diamond cubic Si in Fd-3m, substitutional Al dopant paired with a substitutional Zn dopant, minimum-energy configuration at every charge state
functional: HSE06
hydrostatic strain-induced shift in formation energy for charge state q = 0 at ΔV/V = -1.5%: 84 meV
hydrostatic strain-induced shift in formation energy for charge state q = 0 at ΔV/V = +1.5%: -90 meV
formation energy relative to the unstrained crystal at -2% biaxial strain in the (001) plane, most stable orientation, defect charge 0: -13 meV
formation energy relative to the unstrained crystal at +2% biaxial strain in the (001) plane, most stable orientation, defect charge 0: -244 meV
change in defect formation energy at -1% strain under uniaxial stress along [110] for charge state 0, most favorable orientation: -30 meV
change in defect formation energy at +1% strain under uniaxial stress along [110] for charge state 0, most favorable orientation: -111 meV

reaction CO2* → CO* + O* on Ni-terminated δ-Ni2Si(100) (axes b < a < c) precovered with 5.7 CO per nm², 1.05 nm² surface supercell
functional: harmonic transition-state theory on RPBE//rev-vdW-DF2
remark: the layer rearranges into a higher form than its reference, and a lower one may exist
base-10 logarithm of the per-site reverse rate constant in s⁻¹ at 300 °C and unit coverages: 0.9
log10(reaction probability per collision from the gas) at 300 °C, site blocking by the layer ignored: -13.2

heterobilayer of monolayer H-MoTe2 over a polar monolayer of CuBiP2S6, √3×√3 on 1×1 cells, rotated by 30°, the polar layer strained to fit
functional: r²SCAN+rVV10
remark: not checked against measurements
equibiaxial strain in the CuBiP2S6 layer: -2 %
unsigned potential step across a free-standing CuBiP2S6 layer on this lattice: 0.275 V
biaxial strain of the H-MoTe2 layer: 0.00 %

orthorhombic TiSi in Pnma, W solute, rich limits from the elemental reference phases or the onset of spontaneous vacancy formation, neglecting secondary compound phases
functional: r²SCAN
remark: not checked against measurements; this route is in doubt
equilibrium interstitial diffusion activation energy Q in the Ti-rich limit, measured from its lowest-energy site: 5.58 eV
equilibrium interstitial diffusion activation energy Q in the Si-rich limit, measured from its lowest-energy site: 7.19 eV

single layer Si2SeTe of SnS type (upper: Si and Se, lower: Si and Te), without the polar distortion, at its own equilibrium lattice
functional: r²SCAN
remark: not checked against measurements; the gap closes away from the polar form, so it's sensitive to the k-mesh
energy measured from that of the polar phase: 200.88 meV per 4-atom cell

F/Rh(100) with 20.9 F atoms nm⁻² adsorbed on the originally clean surface, reaction F(g) → F(surface), surface unit cell of 1.15 nm²
functional: RPBE//r²SCAN+rVV10
remark: r2SCAN+rVV10 missed its lab check; a rebuilt layer, which a real surface needn't reach; its electronic state is in doubt; r2SCAN+rVV10's magnetism here may be an artefact
coverage-averaged reaction energy, 0 → this coverage: -2.94 eV

MgO in Fm-3m, Na on Mg's site next to a vacancy of Mg, charge -1, spin 1, about C2v symmetry, nucleus: Mg with 6 O at 2.04 to 2.15 Å, 2.15 Å from the atom with the most spin, mean of 4 alike
functional: r²SCAN on HSE06 geometries
remark: the isotropic part lacks core polarization
isotropic hyperfine constant a(²⁵Mg): 1.17 MHz
anisotropic ²⁵Mg hyperfine coupling constant b (A∥ = a + 2b): -0.07 MHz

amorphous Nb2O5, reaction Nb-O + H2 → Nb-H + H-O of one molecule with one Nb-O bond, at one 1.86 Å bond picked as typical, with the attacked Nb bonded to 6 O, and the leaving O to 2 Nb at an angle of 145° to the bond
functional: transition-state theory on r²SCAN+rVV10
remark: not checked against measurements; a learned potential made the glass; other bonds change too; may be several orders of magnitude too high; the search is unsure in glasses with a metal; reducing the cations instead may be far more favourable; the attacked bond doesn't fully break; no tunnelling or back reaction
log₁₀ k (k in s⁻¹, from the reactant complex, 25 °C): -12.3
lg r at 25 °C (reaction frequency r per bond in s⁻¹, gas uptake equilibrated at 1 bar): -20.4

Cd substituting for Al at the Σ7 (321)[-111] symmetric tilt grain boundary in fcc Al, uniaxial tensile strain along the GB normal at 0 K with fixed transverse dimensions, one cadmium atom per 0.30 nm² of GB, bicrystal of 52 sites, 4.9 Å wide at its narrowest, 14 Å between GBs
functional: PBEsol
remark: not checked against measurements
change in ideal tensile strength (ITS) with respect to the undoped grain boundary: -16.8 %

elementary step Si3H8* → SiH3SiH2* + SiH3* on the Si-terminated tetragonal MoSi2(112) slab bearing 8.1 Cl per nm², 1.24 nm² surface supercell
functional: harmonic transition-state theory on RPBE//rev-vdW-DF2
remark: the surface itself rearranges; the layer rearranges into a higher form than its reference, and a lower one may exist; the layer has a lower arrangement that the search missed; may include a further rebuilding of the surface; DFT didn't follow the whole path
base-10 logarithm of the per-site reverse rate constant in s⁻¹ at 300 °C and unit coverages: -5.4

α-quartz SiO2(10-10) surface with 7.6 vicinal Si-OH groups per nm², etch step (*O)2SiF2 + HF(g) + HF(g) → (*O)SiF3 + *OH + HF(g) (HF breaking the Si-O back bond, with a second HF as the proton's relay; once the site has reacted with 1 HF), 1.31 nm² supercell
functional: r²SCAN+rVV10
remark: this method missed its lab check on barriers; a higher saddle may lie on the way
E(TS) − E(adsorbed reactants): 1.61 eV
E(TS) − E(separated reactants): 0.30 eV
backward barrier from the surface-bound products: 0.69 eV

solid Ni(tBu-dad)2, molecular crystal, space group P21/c
functional: r²SCAN-D4//rev-vdW-DF2
remark: the same calculation in rev-vdW-DF2 missed its lab check on differences between like compounds
energy of sublimation in the static-lattice approximation: 113.1 kJ/mol
enthalpy change on sublimation at 298 K: 110.2 kJ/mol
D4 contribution to ΔE_sub (static): 81.9 kJ/mol

rs-AlN with 4.17 cation% Sb, fully relaxed, single Al46Sb2N48 SQS
functional: r²SCAN+rVV10
average Bader charge of Al: 2.54 e
average Bader charge of Sb: 1.71 e
average Bader charge of N: -2.50 e

single Re atom on freestanding monolayer 1H-WSe2 with an O_Se substitutional defect in the upper face, at the lowest-energy site
functional: r²SCAN+rVV10
remark: a lower state that displaces an atom of the sheet isn't counted
shortest rhenium–selenium distance: 2.43 angstrom

gaseous MoO2Cl(NEt2), name: chloro(diethylamido)dioxomolybdenum
functional: G0W0@ωB97X-D3(BJ)//ωB97X-D3(BJ)
remark: not checked against measurements
ionization energy of occupied level 13, counted from the highest, degenerate levels grouped: 14.5 eV
ionization energy of occupied level 14, counted from the highest, degenerate levels grouped: 15.0 eV
ionization energy of occupied level 15, counted from the highest, degenerate levels grouped: 15.0 eV
ionization energy of occupied level 16, counted from the highest, degenerate levels grouped: 15.5 eV
ionization energy of occupied level 17, counted from the highest, degenerate levels grouped: 16.9 eV
ionization energy of occupied level 18, counted from the highest, degenerate levels grouped: 17.4 eV

gaseous SiCl2(NHMe2), name: dichloro(dimethylamine)silicon
functional: binary-encounter-Bethe (BEB) theory on Hartree-Fock orbitals with an ωB97M-V threshold
remark: this method missed its lab check
total electron-impact ionization cross section at the peak: 17.3 Å²